compound & symmetry & case & method & remark & result \\
\hline
silicon carbide (SiC) & P6$_{3}$mc, no. 186 & In_Si at the C-core 90° Shockley partial in the basal plane, 4H polytype, Burgers vector 1/3⟨1-100⟩, line along ⟨11-20⟩, glide plane (0001), core structure: glide set, with the single-period reconstruction, one defect per 12.3 Å of line & r2SCAN & this method missed its lab check in Si & segregation energy to the dislocation for charge state -1, sign chosen so that positive means attraction 1.12 eV; segregation energy to the dislocation for charge state 0, sign chosen so that positive means attraction 1.31 eV \\
indium phosphide (InP) & F$\bar{4}$3m, no. 216 & substitutional Ge on the In site at the P-core 30° Shockley partial, Burgers vector 1/6⟨112⟩, line along ⟨110⟩, glide plane (111), core structure: glide set, with its core atoms paired along the line, one defect per 16.7 Å of line & dielectric-dependent r2SCAN hybrid on r2SCAN geometries & the same calculation in r2SCAN missed its lab check in Si; includes the potential of a charged line, which depends on the cell & segregation energy to the dislocation for charge state +1, sign chosen so that positive means attraction 0.18 eV \\
Ge & Fd-3m & Ag on Ge's site at the perfect screw dislocation, Burgers vector 1/2⟨110⟩, line along ⟨110⟩, core structure: glide set, reconstructed with a double period, one defect per 16.1 Å of line & r2SCAN & this method missed its lab check in Si & segregation energy to the dislocation for charge state 0, sign chosen so that positive means attraction 1.38 eV \\
tantalum (Ta) & Im$\bar{3}$m, no. 229 & iron replacing tantalum at the pure screw (1/2)⟨111⟩ dislocation, b = 1/2⟨111⟩, line direction ⟨111⟩, defect spacing of 8.5 Å along the line & r2SCAN on PBEsol geometries & this method missed its lab check; only the best place tried, as it's hardly bound or is repelled & binding energy to the dislocation (positive = attractive) 0.08 eV \\
GaSb & F-43m & Be on Ga's site at the Ga core of the 90° Shockley partial, Burgers vector 1/6⟨112⟩, line along ⟨110⟩, glide plane (111), core structure: glide set, with the double-period reconstruction, one defect per 17.3 Å of line & HSE06 on r2SCAN geometries & the same calculation in r2SCAN missed its lab check in Si; includes the potential of a charged line, which depends on the cell; an electronic state is unsure & defect–dislocation interaction energy, attraction counted as positive, Fermi energy 0.1 eV above the valence band edge 0.28 eV; defect–dislocation interaction energy, attraction counted as positive, Fermi energy 0.68 eV above the valence band edge -0.19 eV \\
silicon (Si) & Fd$\bar{3}$m, no. 227 & hydrogen interstitial at the 90° Shockley partial, Burgers vector 1/6⟨112⟩, line along ⟨110⟩, glide plane (111), core structure: glide set, with the single-period reconstruction, one defect per 15.4 Å of line & HSE06 on r2SCAN geometries & the same calculation in r2SCAN missed its lab check; the clean core has a lower form, which was corrected for & defect–dislocation interaction energy, attraction counted as positive, Fermi energy 0.1 eV above the valence band edge 0.43 eV; defect–dislocation interaction energy, attraction counted as positive, Fermi energy 0.98 eV above the valence band edge 0.90 eV \\
gallium phosphide (GaP) & F$\bar{4}$3m, no. 216 & vacant Ga site at the Ga-core Lomer edge dislocation, Burgers vector 1/2⟨110⟩, line along ⟨110⟩, glide plane (001), core structure: 5/7 ring, one defect per 15.4 Å of line & r2SCAN & this method missed its lab check in Si; may be much too strong, as the cell's other dislocations add to the shear; includes the potential of a charged line, which depends on the cell; the crystal between the cell's cores is strongly sheared; a neighbour fills the vacancy at the core or in the bulk & defect–dislocation interaction energy, attraction counted as positive, Fermi energy 0.34 eV above the valence band edge 3.04 eV; defect–dislocation interaction energy, attraction counted as positive, Fermi energy 1.14 eV above the valence band edge 1.34 eV \\
boron arsenide (BAs) & F$\bar{4}$3m, no. 216 & substitutional Ge on the As site at the B-core 30° Shockley partial, Burgers vector 1/6⟨112⟩, line along ⟨110⟩, glide plane (111), core structure: glide set, with its core atoms paired along the line, one defect per 13.5 Å of line & HSE06 on r2SCAN geometries & the same calculation in r2SCAN missed its lab check in Si; only the best place tried, as it's hardly bound or is repelled; includes the potential of a charged line, which depends on the cell & segregation energy to the dislocation for charge state -1, sign chosen so that positive means attraction -0.04 eV \\